r²SCAN predicts that monoclinic Al₃LiNa₆Ge₂O₁₂ (space group No. 7) has a hole polaron level above the VBM of 2.39 eV and an EST (hole) of 1.01 eV.
r2SCAN+rVV10 predicts that triclinic Cs₆SbTe₅O₁₁F₇ (space group No. 1) has a hole polaron level above the VBM of 3.33 eV and an EST (hole) of 1.46 eV.
r²SCAN gives Zn4GaAl5S12 (space group P1) a hole polaron level above the VBM of 2.17 eV and an EST (hole) of 1.00 eV.
r²SCAN predicts that rocksalt BaO has a hole polaron level above the VBM of 1.07 eV, an EST (hole) of 0.15 eV and an O-site self-trapped hole (STH) level above the valence band edge of 1.07 eV.
r2SCAN+rVV10 predicts that NaSrAlH2F4 (space group P3) has a hole polaron level above the VBM of 4.15 eV and an EST (hole) of 1.19 eV.
r²SCAN predicts that tetragonal TiBa₃O₅ (space group No. 140) has a hole polaron level above the VBM of 1.30 eV and an EST (hole) of 0.52 eV.
r²SCAN predicts that CsGa4O(OH)3F8 (space group Pm) has a hole polaron level above the VBM of 3.56 eV and an EST (hole) of 1.75 eV.
r2SCAN+rVV10 gives trigonal WN₁₈ (space group No. 147) a hole polaron level above the VBM of 1.06 eV and an EST (hole) of 0.48 eV.
r²SCAN gives triclinic LiSc₈N₄H₇F₂₀ (space group No. 1) a hole polaron level above the VBM of 3.04 eV and an EST (hole) of 1.51 eV.
r²SCAN gives BiO2 (space group C2/c) a hole polaron level above the VBM of 0.72 eV and an EST (hole) of 0.22 eV.
r²SCAN predicts that monoclinic BaSi₃O₇ (space group No. 14) has a hole polaron level above the VBM of 2.74 eV and an EST (hole) of 1.17 eV.
r²SCAN predicts that orthorhombic K₂ZrO₄ (space group No. 60) has a hole polaron level above the VBM of 3.10 eV, an EST (hole) of 1.54 eV and an O-site self-trapped hole (STH) level above the valence band edge of 3.10 eV.
r²SCAN predicts that monoclinic Al₂AgNaF₈ (space group No. 14) has a hole polaron level above the VBM of 3.51 eV and an EST (hole) of 1.65 eV.
r2SCAN+rVV10 gives triclinic Mg₂S₂Cl₃ (space group No. 2) a hole polaron level above the VBM of 1.64 eV and an EST (hole) of 0.87 eV.
r2SCAN+rVV10 gives KHTe2O6F2 (space group P1) a hole polaron level above the VBM of 2.34 eV and an EST (hole) of 1.15 eV.
r2SCAN+rVV10 gives triclinic GaS₂ (space group No. 2) a hole polaron level above the VBM of 0.69 eV and an EST (hole) of 0.25 eV.